cubic ZrIr4Ga (#216)
functional: SevenNet-l3i5 (machine-learned potential)
V/N: 16.9 Å3/atom

MgZnSeTe (P3m1)
functional: MACE-MPA-0 (machine-learned potential)
V/N: 28.6 Å3/atom